Compound, Case, Method, Result
CH2OH adsorbed on Ru(0001) already carrying 5.9 Cl adatoms per square nanometre, 1.02 nm² cell, rev-vdW-DF2, "shortest C-Ru distance (adsorbate C, surface Ru) 2.14 Å; shortest O-Ru distance (adsorbate O, surface Ru) 2.16 Å; length of the C–H bond in the adsorbed state 1.10 Å; length of the C–O bond in the adsorbed state 1.47 Å; length of the O–H bond in the adsorbed state 1.00 Å"
cyclo-CH2CH2CH2CH2CH2CH/RuAl(110) (Al/Ru termination), -, rev-vdW-DF2, "shortest C-Ru distance (adsorbate C, surface Ru) 2.23 Å; shortest H-Ru distance (adsorbate H, surface Ru) 1.80 Å; max. C-H bond length (adsorbate) 1.23 Å; largest C-C bond length inside the adsorbate 1.54 Å"